crystal & symmetry & system & method & result \\
\hline
MgBePo₂ & P4̄m2 & - & PET-MAD-S 1.6 (machine-learned potential) & G_Hill 17.89 GPa; E_Hill 46.26 GPa; Hill-averaged Poisson ratio 0.293; longitudinal sound velocity vl (polycrystalline) 3.160 km s⁻¹; vt (polycrystal) 1.710 km s⁻¹; Debye temperature from elastic constants 181.6 K \\
BeZn₂SeTe₂ & P3m1 & (112̄0) surface, slab thickness = 6.1 Å & HSE06 hybrid DFT & calculated E_gap 2.5 eV \\